First-principles data

Formula  Space group  Theory  Remark  Energy of mixing ΔE_mix (reference states: SiC and SiGe, both in space group F-43m) [meV atom⁻¹]
Si4GeC3  P-43m  PW91  doubtful: it includes the strain energy of another functional's geometry  403.4
Si2GeC  P-4m2  DFT-PBE  doubtful: the cell and its end members may not have kept one structure  426.3
Si4Ge3C  P-43m  AM05  doubtful: it includes the strain energy of another functional's geometry  263.3